rev-vdW-DF2 run on substitutional Ta at a lattice site 2.2 Å below the stepped Rh(211) surface finished: height of Ta above the clean surface's top atoms = -2.14 Å, displacement of Ta from the lattice site = 0.10 Å, distance from Ta to the nearest Rh = 2.58 Å, Bader charge of Ta = 1.48 e, largest displacement of a host atom = 0.06 Å
rev-vdW-DF2 run on the reaction PH2* → PH* + H* on Si-terminated tetragonal MoSi2(112) (remark: this method missed its lab check) finished: activation barrier from the adsorbed reactant = 0.56 eV
one-shot HSE06 on r2SCAN+rVV10 orbitals and geometries run on substrate-free HfO2 film with a thickness of 4 cation layers, cut parallel to the (101) plane of the polar Pca21 crystal, polar direction c, 36 Å² surface cell with 1 F⁻ attached to the positive face and 1 O exchanged for F on the negative face (remark: this method missed its lab check; the k-mesh can miss a band edge) finished: ionisation energy (from the bulk band edge, polarization's positive face) = 8.05 eV, ionisation energy (from the bulk band edge, polarization's negative face) = 8.74 eV
PBEsol run on single Mo adatom on the Ru(0001) surface alloy with 25 at.% Si in the outermost layer (remark: the added element's arrangement is assumed) finished: distance to the nearest Ru atom (at its lowest site) = 2.27 Å, height above the clean surface's outermost atom (at its lowest site) = 1.49 Å, Bader charge (at its lowest site) = 0.35 e, magnitude of its Hirshfeld spin moment (at its lowest site) = 0.00 μB
B3LYP-D4/C-PCM with no outer waters run on [Ga(C4H5O6)(H2O)5]²⁺ in aqueous solution, octahedral, singlet, ligand bound by 1 carboxyl O, protonated at alcohol O ×2 and carboxyl O; ligand, in any protonation state: L-tartrate finished: O-H bond length of the most positive H = 0.974 Å, zero-point energy = 608.4 kJ/mol, coordination number of Ga = 6
B2GP-PLYP-D3(BJ)//ωB97X-D3(BJ) run on gas-phase dissociative ionization e⁻ + BH(NMe3) → B(NMe3) + H⁺ + 2 e⁻ (remark: not checked against measurements; a ground state's spin is unsure) finished: thermochemical threshold energy at 0 K = 17.14 eV
PBEsol run on AlN (wurtzite), In content 4.17% of cation sites, fully relaxed, single Al46In2N48 SQS finished: static permittivity perpendicular to c (at fixed strain) = 8.42, static permittivity along c (at fixed strain) = 9.95
HISS run on an O vacancy in amorphous InGaZnO4 of low density (5.24 g/cm³), 168-atom sample no. 2 (remark: a learned potential made the glass; not checked against measurements) finished: long-range migration barrier from the deepest site (charge +2) = 1.61 eV
HSE06 run on diamond cubic Si (Fd-3m), S_Si–O_i center, charge +1, spin 1/2, about C1 symmetry, nucleus: Si with 4 Si at 2.35 to 2.36 Å, 5.78 Å from the atom with the most spin (remark: the isotropic part lacks core polarization) finished: principal ²⁹Si hyperfine value (smallest in size) = -25.4 MHz, principal ²⁹Si hyperfine value (middle in size) = -25.9 MHz, principal ²⁹Si hyperfine value (largest in size) = -31.3 MHz
RPBE run on oxygen adatom on copper (100) (remark: the same calculation in r2SCAN+rVV10 missed its lab check on barriers) finished: hopping diffusion barrier in the easiest direction = 0.643 eV
CCSD(T)//ωB97X-D3(BJ) run on the gas-phase dissociative electron attachment e⁻ + SiMe2(nBu) → SiMe2 + nBu⁻ (remark: not checked against measurements) finished: thermochemical threshold energy at 0 K = 2.52 eV
scalar-relativistic r2SCAN run on chromium–krypton neutral-atom pair in isolation, lowest electronic state found, classical scattering, repulsive part of the potential, Kr projectile on a stationary Cr target, lab-frame energy (remark: not checked against measurements) finished: nuclear stopping cross section (at 261 eV) = 501 eV Å², nuclear stopping cross section (at 783 eV) = 907 eV Å², nuclear stopping cross section (at 2612 eV) = 1570 eV Å², nuclear stopping cross section (at 7835 eV) = 2320 eV Å²
B3LYP-D4/C-PCM run on second transition state in the aqueous cleavage of the Si-O bond of Si(OH)3-OH by NH2OH (by its O), 3 further explicit waters, etchant at 1 mol/L, associative path; at this point: H transfer finished: Si-O distance (bond to the leaving group) = 1.866 Å, magnitude of the imaginary frequency = 816 cm-1
PBE0-D3(BJ)/SMD//B3LYP-D4 run on the aqueous reaction NH3 + SiH2(SiH3)2 → SiH(NH2)(SiH3)2 + H2, undissociated molecules at 1 mol/L in pure water, no explicit solvent (remark: checked against only a few measurements) finished: Gibbs energy of reaction at 25 °C = -1.1 kJ/mol
HSE06 run on 4H-CSi, Mg_Si–V_Si center, 4H polytype, charge +1, spin 3/2, on the quasi-cubic site of Si and the quasi-cubic site of Si, about C1 symmetry, nucleus: Si with 4 C at 1.85 to 1.90 Å, 1.85 Å from the atom with the most spin (remark: a state with opposed spins is lower; the ground state is unsure; the isotropic part lacks core polarization) finished: principal ²⁹Si hyperfine value (smallest in size) = 17.9 MHz, principal ²⁹Si hyperfine value (middle in size) = 18.6 MHz, principal ²⁹Si hyperfine value (largest in size) = 19.7 MHz
harmonic transition-state theory on optB88-vdW//rev-vdW-DF2 run on surface step CH3CCH2* + O* → CH3CCH* + OH* on the (110) face of tungsten (remark: the same calculation in rev-vdW-DF2 missed its lab check on barriers; a lower path, on which other bonds change too, may exist) finished: log10 of the forward rate constant in s⁻¹ (200 °C, per site at unit coverages) = -0.1, log10 of the forward rate constant in s⁻¹ (300 °C, per site at unit coverages) = 2.3, log10 of the forward rate constant in s⁻¹ (400 °C, per site at unit coverages) = 3.9, log10 of the backward rate constant in s⁻¹ (300 °C, per site at unit coverages) = 1.7
optB88-vdW//rev-vdW-DF2 run on the reaction CHNH* → HCN* + H* on Ru/Si-terminated CsCl-type RuSi(110) (remark: the same calculation in rev-vdW-DF2 missed its lab check) finished: activation barrier from the adsorbed reactant = 1.48 eV
r2SCAN-D4/SMD//B3LYP-D4 with 12 explicit outer waters run on the aqueous equilibrium [Sn(H2O)5]²⁺ + C6H5N3 ⇌ [Sn(C6H5N3)(H2O)3]²⁺ + 2 H2O, ligand, in any protonation state: benzotriazole (remark: the same calculation in ωB97M-V/SMD missed its lab check; the method's mean absolute error on like measurements is 1.9 log units) finished: log10 of the binding constant at 25 °C = -1.5
r2SCAN+rVV10//rev-vdW-DF2 run on HCHO on Ir(111) with 1.9 preadsorbed MeCp ligands per nm², surface cell area 1.61 nm² (remark: the same calculation in rev-vdW-DF2 missed its lab check on clean surfaces) finished: adsorption energy (negative if bound) = -1.22 eV
ωB97M-V/SMD//B3LYP-D4 run on aqueous-phase oxidation of GeH2(OH)-TeGeH3 (a model cluster for GeTe) with H2O2 at the Ge-Te bond, 3 additional explicit water molecules, 1 M etchant, stepwise oxidation (remark: this method missed its lab check; B3LYP-D4 and ωB97M-V disagree, so the saddle may be misplaced; probably too high, as this functional overestimates saddles with a long O-O bond) finished: Gibbs energy barrier at 25 °C (largest rise from the reactants or any minimum reached first) = 121.7 kJ/mol, log10 of the Eyring rate per bond in s⁻¹ (25 °C, 1 mol/L of etchant) = -8.5, log10 of the second-order Eyring rate constant per bond in L mol⁻¹ s⁻¹ (25 °C, dilute limit) = -8.5
r2SCAN+rVV10 run on SiH3(NiPr2) on clean InP(110), adsorbed as the whole molecule, 0.68 per square nanometre finished: net Bader charge on the adsorbate = 0.02 e, vacuum level shift on adsorption = -0.79 eV
ωB97M-V/SMD//B3LYP-D4 run on the aqueous cleavage of the Si-O bond of Si(OH)3-OSn(OH)3 (a cluster model of a silicate of Sn) by F⁻, 3 further explicit waters, etchant at 1 mol/L, associative path (remark: this method missed its lab check; includes the metal's uptake of water; the metal may hold too few waters; forms with a further bridge, which can be much lower, were left out) finished: Gibbs energy of the product complex relative to the separated reactants (25 °C) = -42.0 kJ/mol
transition-state theory on HSE06-D3(BJ)//r2SCAN+rVV10 run on amorphous Si3N4 surface with 4.3 NH2 nm⁻² and 4.3 NH nm⁻², reaction N-H* + IMe → N* and (IMe·H)* (IMe = 1,3-dimethylimidazol-2-ylidene), supercell area 1.16 nm², p_gas = 10 Pa (remark: r2SCAN+rVV10 missed its lab check on sticking probabilities; its edge-sharing tetrahedra may be unusually reactive; one patch of a glass that a learned potential made; the product can fall back, so it assumes a further step that takes 1 s; the slab has a lower form) finished: log10 of the net rate per site in s⁻¹, ignoring competing reactions (150 °C) = -7.4, log10 of the net rate per site in s⁻¹, ignoring competing reactions (250 °C) = -8.6, log10 of the net rate per site in s⁻¹, ignoring competing reactions (350 °C) = -9.4, log10 of the net rate per site in s⁻¹, ignoring competing reactions (450 °C) = -10.0
HSE06 band edges on the r2SCAN+rVV10 line-up run on P4mm PbZr0.5Ti0.5O3(001) ferroelectric capacitor with NiO2-terminated LaNiO3(001) top and bottom electrodes in short circuit, 17 cation planes thick, ending in PbO, ordered alloy, cubic perovskite LaNiO3 strained to fit the film, abrupt single-domain model (remark: this method missed its lab check; the electrode is strained by up to 5.1%; sensitive to spin; carriers spilled into the film in r2SCAN+rVV10, so barriers and fields reflect a pinned band edge, not the interface) finished: electron barrier (interface that the polarization points away from) = 3.37 eV, electron barrier (interface that the polarization points toward) = 1.93 eV, hole barrier (interface that the polarization points away from) = 0.18 eV, hole barrier (interface that the polarization points toward) = 1.62 eV